DFT results

- Mn3Co3B2C (P-62m): DFT-r2SCAN density ρ 7.49 g/cm³, cohesive energy per atom 5.08 eV atom⁻¹, Fermi-level density of states 0.302 per eV per atom
- LiZnH6B (Cc): DFT-PBE density ρ 1.67 g/cm³, signed distance to the hull of all other phases (positive above) 99 meV atom⁻¹, cohesive energy per atom 2.63 eV atom⁻¹
- Cu4BaS3 (Cmcm): DFT-PBE formation energy -0.66 eV atom⁻¹
- CoCuTl2Cl6 (Cmc2_1): r²SCAN+U density ρ 5.22 g/cm³, signed distance to the hull of all other phases (positive above) 34 meV atom⁻¹